Crystal & Symmetry & Case & Method & E$_{f}$ [eV] \\
\hline
CoAl2 & P-3m1 & neutral H interstitial, 27-atom cell, Co-rich & DFT (PBE) & 0.05 \\
spinel cadmium gallate & Fd$\bar{3}$m & neutral gallium-site vacancy, 28-atom cell, from the pure elements & DFT (r2SCAN) & 9.52 \\